First-principles data

r²SCAN predicts that Sc4CN (P2/m) has a spectral position of the reflectivity minimum of 580 nm and a R at the reflectance dip of 24 %.

r²SCAN predicts that BaCa2Au6 (Immm) has a spectral position of the reflectivity minimum of 710 nm and a R at the reflectance dip of 45 %.